Calculated properties

Formula & Space group & Case & Theory & Result \\
\hline
RbBa2BiO & P4/mmm & - & r2SCAN+rVV10 shifted to the HSE06 gap & calculated excess of the optical onset over the energy gap 0.25 eV; threshold energy for direct absorption of 10 per micrometer 1.90 eV; absorption coefficient at 589 nm from direct transitions 15 per μm; photovoltaic efficiency limit of a 0.5 μm film from direct optical transitions 13.3 % \\
Y$_2$Pd$_4$AlSn & P$\bar{3}$m1 & tin-119 Mössbauer spectra & r²SCAN & isomer shift at Sn nuclei (CaSnO$_3$ or SnO$_2$ standard) 1.61 mm/s; ΔE$_Q$(Sn) -1.16 mm/s; EFG tensor eigenvalue V$_{zz}$ for Sn 14.0 ×10²¹ V/m²; EFG asymmetry parameter η at the Sn site 0.00 \\
CsRb$_4$CuO$_2$Se & P4/mmm & - & r2SCAN + SOC & r2SCAN band gap with spin-orbit coupling 1.17 eV \\
ScZnSn & P6$_3$/mmc & - & r²SCAN & width of the hyperbolic region 0.00 eV; average interband ε₂ between 800 and 2500 nm 34 \\
AgMg$_2$Nb$_2$O$_8$ & P$\bar{1}$ & - & r²SCAN & mean atomic volume 11.9 Å^3/atom \\
ZrTi$_5$Co$_6$ & Cmmm & - & r²SCAN & formation energy from the elements -0.37 eV atom⁻¹ \\
Y3Ru2Sn7 & Cmmm & - & r²SCAN & average Bader charge of Y 1.65 e; average Bader charge of Ru -1.13 e; average Bader charge of Sn -0.39 e \\
LaRh$_3$Sn$_2$ & P6/mmm & - & r²SCAN & formation energy from the elements -0.71 eV atom⁻¹ \\
Ba7La & Fm-3m & - & r²SCAN & lanthanum site moment 0.53 Bohr magnetons \\
Ca$_2$Rh$_3$As & R$\bar{3}$m & - & r²SCAN & rhodium 4d occupation number per atom 8.6; occupied Rh 4d band centre relative to E$_F$ -2.21 eV; arsenic 4s occupation number per atom 1.6; occupied As 4s band centre relative to E$_F$ -12.14 eV; arsenic 4p occupation number per atom 3.8; occupied As 4p band centre relative to E$_F$ -4.42 eV \\
Rb$_3$SbS$_4$ & Pnma & - & r2SCAN+rVV10 & elastic modulus c$_{44}$ 9.1 GPa; elastic modulus c$_{55}$ 7.9 GPa; elastic modulus c$_{66}$ 12.7 GPa \\
AgCdCl$_4$ & P2$_1$/c & - & HSE06 & calculated electronic band gap 1.53 eV \\